{"formula": "NiAuO2", "sg": "P63/mmc", "xc": "r²SCAN", "V/N [Å³ per atom]": 11}
{"formula": "ordered ZrI0.5Br1.5", "sg": "R3, #146", "xc": "r2SCAN+rVV10", "calculated band gap [eV]": 0.3}